r²SCAN shifted to the HSE06 gap gives orthorhombic Ag1 O4 Te1 (space group #29) a refractive index n_a at 589 nm of 4.67, a refractive index along the b axis at 589 nm of 4.38 and a refractive index along the c axis at 589 nm of 3.14. r²SCAN predicts that tetragonal Al2 Ca1 Cu2 (space group #139) has a K_0 of 78 GPa. r²SCAN shifted to the HSE06 gap predicts that triclinic B10 Ba2 O17 (space group #2) has a direct absorption onset at α = 1 μm⁻¹ of 7.91 eV, a calculated blueshift of the absorption onset from the bandgap of 0.28 eV, a direct absorption onset at α = 10 μm⁻¹ of 8.83 eV, an α_direct at λ = 589 nm of 0.00 per μm and a limiting efficiency of a 0.5-micrometre-thick solar cell based on the direct absorption spectrum of 0.0 %. r²SCAN gives orthorhombic Cl2 Li5 P1 S4 (space group #38) a formation energy relative to the convex hull of 19 meV atom⁻¹, a cohesive energy of the solid of 3.54 eV/atom and a density ρ of 1.97 g/cm³. r²SCAN+rVV10 predicts that Tl2Ce2USe6 (space group C2/m) has a net magnetic moment μ of 0.00 μ_B/atom. r²SCAN predicts that cubic Ca7 Y1 (space group #225) has a maximum spin moment within an atomic sphere of 0.08 μ_B. r²SCAN predicts that orthorhombic Ca1 La1 Ni1 Rh1 (space group #38) has a mean Bader effective charge Q_B of Ca of 1.29 e, a mean Bader effective charge Q_B of La of 1.23 e, a mean Bader effective charge Q_B of Ni of -1.02 e and a mean Bader effective charge Q_B of Rh of -1.50 e. r²SCAN gives cubic Mn1 S4 Zn3 (space group #215) a net magnetic moment μ of 0.00 μ_B/atom. r²SCAN+U gives CoFeF6 (space group P-1) a Curie temperature T_C of 406 K, a mean-field transition temperature T_MF of 567 K, a paramagnetic Curie temperature θ_p of -580 K, a magnon bandwidth of 75 meV, a spin wave stiffness D of 1240 meV Å² and an A_exch of 5.0 pJ/m. r²SCAN predicts that Pd2Pt5Bi (space group Pbam) has an unscreened Drude ħω_p of 3.45 eV, a lowest principal unscreened plasma frequency of 3.17 eV, an energy of the lowest plasmon mode of 21.97 eV, a −ε_1/ε_2 at 633 nm of 0.46, an α_s (opaque sample) of 31 % and a T_lum (film thickness 10 nm) of 19 %. r²SCAN predicts that trigonal Ba1 O6 Sn1 Te1 (space group #163) has a mean atomic volume of 15.9 Å³ per atom. r²SCAN predicts that cubic Nb1 Ta1 Ti1 Zr1 (space group #216) has a calculated band-gap energy of 0.00 eV. r²SCAN predicts that lammerite (copper(II) orthoarsenate) (space group #14) has a C11 of 161 GPa, a C12 of 82.8 GPa, a C13 of 77.5 GPa, a C22 of 169 GPa, a C23 of 86.1 GPa and a C33 of 177 GPa. r²SCAN+rVV10 predicts that tetragonal N2 Sb3 Sr7 (space group #139) has a Sr 4d partial density of states at the Fermi level per eV per Sr atom of 0.11, a Sb 5s partial density of states at the Fermi level per eV per Sb atom of 0.002, a Sb 5p partial density of states at the Fermi level per eV per Sb atom of 0.43 and a N 2p partial density of states at the Fermi level per eV per N atom of 1.06. r²SCAN gives orthorhombic Ag5 Cu1 Y6 (space group #71) a small-sphere absorption in water over the 400–700 nm range of 33 μm²/μm³ and a small-sphere absorption in water over the 700–1350 nm range of 7.3 μm²/μm³. r²SCAN+rVV10 predicts that RbUH2Br8 (space group P-1) has a local magnetic moment on U of 1.19 μ_B. r²SCAN gives trigonal Hg1 Mn1 O6 Po1 (space group #149) a closest Mn–O contact distance of 1.90 Å, a closest Po–O contact distance of 2.06 Å and a closest Hg–O contact distance of 2.38 Å. r²SCAN predicts that orthorhombic Al1 Pd3 Ti1 (space group #63) has a K_0 of 175 GPa. r²SCAN predicts that monoclinic Ag2 Ba1 F8 Si1 (space group #10) has an effective mass of electrons at an angle of 9° to the normal of the ab plane of 0.56 m0, an electron effective mass along b of 0.57 m0 and an effective mass of electrons at an angle of 9° to the crystallographic a axis of 0.69 m0. r²SCAN+rVV10 predicts that orthorhombic neodymium diantimonide (space group #64) has a wavelength at the reflectance minimum of 480 nm and a reflectance at the dip minimum of 40 %. r²SCAN+rVV10 gives trigonal La1 Mg2 Sb2 (space group #164) an average atomic basin volume of lanthanum from Bader analysis of 25.7 Å³, an average atomic basin volume of magnesium from Bader analysis of 7.5 Å³ and an average atomic basin volume of antimony from Bader analysis of 51.6 Å³. r²SCAN gives trigonal Co1 In2 Pd3 Se6 (space group #164) a net magnetic moment μ of 0.00 μ_B/atom. r²SCAN gives trigonal As2 Ti1 V1 (space group #164) an average atomic basin volume of titanium from Bader analysis of 10.2 Å³, an average atomic basin volume of vanadium from Bader analysis of 11.1 Å³ and an average atomic basin volume of arsenic from Bader analysis of 23.9 Å³. r²SCAN gives hexagonal Al9 Ir1 Sr1 (space group #194) an imaginary part of the interband dielectric function at 0.5 eV of 46, an imaginary part of the interband dielectric function at 0.75 eV of 46, an imaginary part of the interband dielectric function at 1 eV of 43, an imaginary part of the interband dielectric function at 1.25 eV of 47, an imaginary part of the interband dielectric function at 1.5 eV of 39 and an imaginary part of the interband dielectric function at 2 eV of 32. r²SCAN gives the 193Ir Mössbauer spectrum of Ir3AuZn4 (space group I4/mmm) a mean IS (vs. metallic Ir) of -1.34 mm/s. r²SCAN gives monoclinic Ag1 Ca8 Ir2 (space group #8) a closest Ca–Ir contact distance of 2.89 Å and a closest Ca–Ag contact distance of 3.20 Å. r²SCAN gives orthorhombic Ni2 Y1 Zn10 (space group #69) a L* of 82, a CIELAB a* of 1, a b* of 3 and a chroma (C*_ab) of 3. r²SCAN+rVV10 gives monoclinic Ga1 P1 Se4 (space group #14) an effective hole mass along a direction tilted 19° from the c axis of 0.69 m0, a hole effective mass along b of 1.5 m0 and a hole mass 19° off the bc-plane normal of 1.8 m0. r²SCAN gives monoclinic Rb4P2S6·6H2O (space group #14) a 4p orbital population per Rb atom (occupied states) of 6.0, a centre of gravity of the occupied Rb 4p states with respect to the top of the valence band of -9.90 eV, a 1s orbital population per H atom (occupied states) of 0.4, a centre of gravity of the occupied H 1s states with respect to the top of the valence band of -7.76 eV, a 3p orbital population per P atom (occupied states) of 2.3 and a centre of gravity of the occupied P 3p states with respect to the top of the valence band of -4.69 eV. r²SCAN predicts that hexagonal S6 Si1 V3 (space group #193) has a mean Bader effective charge Q_B of V of 1.39 e, a mean Bader effective charge Q_B of Si of 2.03 e and a mean Bader effective charge Q_B of S of -1.03 e. r²SCAN predicts that rhombohedral Au12 Ca1 In6 (space group #148) has a calculated band-gap energy of 0.00 eV. HSE06 predicts that NaHg2UCl6 (space group Fm-3m) has a calculated direct band gap of 1.38 eV.